At the r2SCAN meta-GGA level, Cr on Al's site at the antiphase boundary on (110) in RuAl (space group Pm-3m) (with a shift of 1/2[1-11], after sliding sideways from the ideal structure) shows a magnetic moment of Cr at the site nearest the fault plane of 2.09 μ_B.